Computed values

compound & symmetry & method & electrons per atom (filled shells, Ba 5p) & band centre from the Fermi level (filled shells, Ba 5p) [eV] & electrons per atom (filled shells, Rh 4d) & band centre from the Fermi level (filled shells, Rh 4d) [eV] & electrons per atom (filled shells, B 2p) & band centre from the Fermi level (filled shells, B 2p) [eV] \\
\hline
BaRh₆B₄ & P6/mmm & r²SCAN & 5.9 & -12.28 & 8.2 & -2.51 & 2.3 & -3.88 \\